Calculated properties

gaseous SiBrI2, name: bromodiiodosilyl radical by PBE0-D3(BJ)//ωB97X-D3(BJ) (remark: not checked against measurements) -> ionisation energy (vertical) 8.22 eV, electron affinity at the fixed neutral geometry 2.21 eV, electron affinity E(optimized neutral) − E(optimized anion) 3.08 eV, VDE of the anion 3.60 eV
gaseous CHFCl, name: chlorofluoromethyl radical by r2SCAN-D4//ωB97X-D3(BJ) (remark: not checked against measurements) -> ionisation energy (vertical) 9.28 eV, electron affinity at the fixed neutral geometry -0.19 eV, VDE of the anion 2.04 eV